Computed values

- Ag2MnSiSSe3 [Cm]: DFT-PBEsol magnetic moment 0.62 μB per atom
- Ag2ZnAlTe4 [C2]: hybrid DFT (HSE06) density of states within about 0.4 eV of the Fermi level 0.478 states/eV per atom